Simulation summary

## pristine AlN (10-10) facet, surface Al atom (bonded to 3 N, and to F of the adsorbate; 0.1 Å below the adsorbate-free surface's top heavy atom) beside reacted hexafluoroacetylacetone (enol) (split into C5H2F5O2 (on Al and N) and F (on Al)), coverage 1.08 per nm²
r2SCAN ΔSCF on r2SCAN+rVV10 geometries results
remark: its lab check passed, but had no case like this; its calibration, in a metal, may not carry over; other products may be lower
Al 2p3/2 core-level binding energy (CLBE, from the surface's pre-adsorption vacuum level, aligned to one measured peak): 78.43 eV